First-principles data

Mg4ZnSSe4 in P1
functional: DFT (PBEsol)
bulk modulus: 53 GPa

monoclinic V₄CuAgGa₂ in Pm, No. 6
functional: MACE-MPA-0 (machine-learned potential)
bulk modulus: 121 GPa

tetragonal HfIrRhSn in I-4m2, No. 119
functional: HSE06 hybrid DFT
bulk modulus: 216 GPa

orthorhombic TaPd₂Au in Fmmm, No. 69
functional: SevenNet-0 (machine-learned potential)
bulk modulus: 209 GPa

cubic Ti₅Cu₃ in Im-3m, No. 229
functional: MACE-MPA-0 (machine-learned potential)
bulk modulus: 113 GPa

tetragonal Ba₂Sr₂S₃O in I4/mmm, No. 139
functional: HSE06 hybrid DFT
bulk modulus: 51 GPa

Ti2CrCo in P4/mmm
functional: MACE-MPA-0 (machine-learned potential)
bulk modulus: 169 GPa

rhombohedral CoAlF₆ in R-3, No. 148
functional: PET-OMat-S (machine-learned potential)
bulk modulus: 34 GPa

orthorhombic YbAgIn₂ in Cmcm, No. 63
functional: DFT (PBEsol)
bulk modulus: 63 GPa

monoclinic Ta₃Nb₂VC₆ in C2/m, No. 12
functional: DFT (PBEsol)
bulk modulus: 328 GPa

tetragonal LaPdAgSn₂ in P4/nmm, No. 129
functional: MACE-MPA-0 (machine-learned potential)
bulk modulus: 78 GPa

orthorhombic V₅InBC in Imm2, No. 44
functional: DFT (PBEsol)
bulk modulus: 199 GPa

rhombohedral In₂Al₃P₃Sb₂ in R3m, No. 160
functional: DFT (PBEsol)
bulk modulus: 60 GPa

monoclinic Cu₂CdGeSeS₃ in Cm, No. 8
functional: MACE-MPA-0 (machine-learned potential)
bulk modulus: 62 GPa

cubic RuCuZn₂ in Fm-3m, No. 225
functional: DFT (PBEsol)
bulk modulus: 175 GPa

Fr4OCl2 in I4/mmm
functional: PET-MAD-S 1.6 (machine-learned potential)
bulk modulus: 19 GPa